Pt6CuGa in Fm-3m, (111) surface / the study of adsorption in the RPA (on RPBE's orbitals and structures) / E_top − E_other for CO (RPA, most favorable other site): -0.08 eV